ordered PtS0.25SeTe0.75 in P3m1, +1.5% biaxial strain in the (0001) plane, other dimensions held; PBE+D3(BJ); average nearest-neighbor distance ⟨dNN⟩: 2.595 angstrom; d_min(Te–first shell): 2.648 angstrom; maximum first-shell bond length around tellurium: 2.682 angstrom
P2Se in I41/amd, on the lattice of As2Se; DFT (PBEsol); average nearest-neighbor distance ⟨dNN⟩: 2.619 angstrom; average P-site bond length (6 nearest neighbors): 2.728 angstrom
orthorhombic KNbO3, +3% shear strain between [001] and [010]; DFT (PBE); average nearest-neighbor distance ⟨dNN⟩: 2.074 angstrom; d_min(K–first shell): 2.765 angstrom; maximum first-shell bond length around potassium: 3.059 angstrom
ordered Hf0.5Zr0.5VS4 in P2/m, +6.75% shear strain between [010] and [100]; PBE+D3(BJ); average nearest-neighbor distance ⟨dNN⟩: 2.400 angstrom; d_min(V–first shell): 2.371 angstrom; maximum first-shell bond length around vanadium: 2.410 angstrom
Ag3Se2 in P-421m, on the lattice of Cu3Se2; r2SCAN meta-GGA; average nearest-neighbor distance ⟨dNN⟩: 2.425 angstrom; mean first-shell distance at the Ag site: 2.547 angstrom
Fe3P2O10 in C2/m, +2% uniaxial strain along [100], other dimensions held; DFT (PBE); average nearest-neighbor distance ⟨dNN⟩: 1.656 angstrom; d_min(Fe–first shell): 1.864 angstrom; maximum first-shell bond length around iron: 2.183 angstrom
WSSe in P-3m1, +2% uniaxial strain along [11-20], other dimensions held; PBE+D3(BJ); average nearest-neighbor distance ⟨dNN⟩: 2.451 angstrom; d_min(W–first shell): 2.412 angstrom; maximum first-shell bond length around tungsten: 2.542 angstrom
Ru2B3 in P63/mmc, +2% biaxial strain in the (10-10) plane, other dimensions held; r2SCAN meta-GGA; average nearest-neighbor distance ⟨dNN⟩: 2.074 angstrom; d_min(B–first shell): 1.868 angstrom; maximum first-shell bond length around boron: 2.229 angstrom
ordered Hf0.75Ti0.25N in Pm-3m, +2% biaxial strain in the (111) plane, other dimensions held; r2SCAN meta-GGA; average nearest-neighbor distance ⟨dNN⟩: 2.259 angstrom; d_min(Hf–first shell): 2.259 angstrom; maximum first-shell bond length around hafnium: 2.259 angstrom
WSnS4 in P3m1, on the lattice of WSnSe4; rev-vdW-DF2; average nearest-neighbor distance ⟨dNN⟩: 2.541 angstrom; average S-site bond length (3 nearest neighbors): 2.541 angstrom
TiF3, nanosheet, +1% biaxial strain in its plane; r2SCAN meta-GGA; average nearest-neighbor distance ⟨dNN⟩: 1.994 angstrom; thickness between the outermost atoms: 2.019 angstrom; d_min(F–first shell): 1.994 angstrom; maximum first-shell bond length around fluorine: 1.994 angstrom
Fe3Co4PtPd4 in Pmm2, on the lattice of Fe3Co4PtNi4; DFT (PBEsol); average nearest-neighbor distance ⟨dNN⟩: 2.473 angstrom; average Pd-site bond length (12 nearest neighbors): 2.508 angstrom